DFT results

cubic WRu₂Zn intermetallic in Fm-3m, cubic, (1 1 0) surface plane, slab thickness = 6.4 Å by r2SCAN (remark: doubtful) → density of states within about 0.2 eV of the Fermi level 0.847 states/eV per atom
orthorhombic Ru₃NiAl₆ intermetallic in Amm2, orthorhombic, (0 1 0) surface plane, slab thickness = 4.3 Å by r2SCAN (remark: doubtful) → density of states within about 0.2 eV of the Fermi level 0.649 states/eV per atom